According to DFT-r2SCAN, Mo at the Σ3(111)[1-10] symmetric tilt CTB of fcc Cu (substituted for Cu, areal solute concentration 1.51 atoms/nm²) (remark: the solute's site lies off the boundary plane) has a shortest Mo-Cu distance of 2.57 Å, a Bader charge of the Mo solute of 0.57 e and an expansion normal to the boundary, relative to the clean one of 0.04 Å.